DFT results

AgFe2CrOF8 (space group Pnma) by r2SCAN+U → average volume per atom 12.8 Å3/atom